Within r²SCAN+SOC, monoclinic Zr2P2O in C2/m, monoclinic (-1% biaxial strain in the (100) plane) is found to have a DOS within ~0.2 eV of EF of 0.148 states/eV per atom, an E_strain of 2.687 meV atom⁻¹ and an average in-plane stress (tensile positive) of -2.314 GPa.

Heusler FeCo2Ge in Fm-3m was studied in PBEsol, where its DOS within ~0.2 eV of EF equals 1.185 states/eV per atom, its Fermi velocity averaged over the Fermi surface equals 2.101 10⁵ m/s, its spin polarisation near the Fermi level equals -68.12 % and its maximum atom-resolved spin moment equals 2.794 μ_B.

Within r2SCAN, tetragonal BaCuGa in P4/nmm, tetragonal (on the lattice of BaPdGa) is found to have a DOS within ~0.2 eV of EF of 0.915 states/eV per atom, a direction-averaged ωp of 3.186 eV, a ħω_p,ab of 3.732 eV, a Drude ħω_p (c-axis component) of 1.613 eV, an orientation-averaged ρλ product of 18.58 10⁻¹⁶ Ω m² and a basal-plane ρλ of 13.75 10⁻¹⁶ Ω m².

Within rev-vdW-DF2, Heusler NbRu2Al is found to have a DOS within ~0.2 eV of EF of 0.074 states/eV per atom.

tetragonal CdCu in P4/mmm, tetragonal was studied in PBEsol, where its DOS within ~0.2 eV of EF equals 0.253 states/eV per atom and its Fermi velocity averaged over the Fermi surface equals 13.75 10⁵ m/s.

Within r2SCAN, CaBiN in Pmmn (remark: doubtful) is found to have a DOS within ~0.2 eV of EF of 0.086 states/eV per atom.

Within LDA, tetragonal CuAuSn in I4/mmm, tetragonal is found to have a DOS within ~0.2 eV of EF of 0.278 states/eV per atom.

tetragonal HfTi2Al4 in I4/mmm, tetragonal was studied in PBEsol, where its DOS within ~0.2 eV of EF equals 0.730 states/eV per atom, its Voigt–Reuss–Hill shear modulus equals 74.91 GPa, its Hill-averaged Young's modulus equals 185.7 GPa, its c11 equals 198.4 GPa, its c12 equals 111.5 GPa and its c13 equals 63.55 GPa.

Within TPSS, Nb2InC MAX phase is found to have a DOS within ~0.2 eV of EF of 0.454 states/eV per atom.

Within HSE06, Ag8CuNi in Cmmm (+3% biaxial strain in the (001) plane, other dimensions held) is found to have a DOS within ~0.2 eV of EF of 0.249 states/eV per atom, an E_strain of 17.00 meV atom⁻¹ and an average in-plane stress (tensile positive) of 5.071 GPa.

Within r2SCAN, trigonal Ir2NiSi6 in P-3m1, trigonal (on the lattice of Co2NiSi6) is found to have a DOS within ~0.2 eV of EF of 0.182 states/eV per atom.

rock salt SnP in Fm-3m, cubic was studied in PBEsol, where its DOS within ~0.2 eV of EF equals 0.312 states/eV per atom and its Fermi velocity averaged over the Fermi surface equals 14.22 10⁵ m/s.

Within r2SCAN, TaRuCo in P63/mmc (at 9 GPa) is found to have a DOS within ~0.2 eV of EF of 0.592 states/eV per atom.

WC-type TaC in P-6m2 (+3.38% shear strain between [11-20] and [1-100]) was studied in HSE06, where its DOS within ~0.2 eV of EF equals 0.660 states/eV per atom, its Fermi velocity averaged over the Fermi surface equals 4.433 10⁵ m/s, its E_strain equals 8.022 meV atom⁻¹ and its τ equals 6.513 GPa.

Within r²SCAN+rVV10, AgPt3 in Pmmm is found to have a DOS within ~0.2 eV of EF of 1.188 states/eV per atom and a Fermi velocity averaged over the Fermi surface of 3.147 10⁵ m/s.

Within LDA, B20 NiSi in P213 is found to have a DOS within ~0.2 eV of EF of 0.324 states/eV per atom.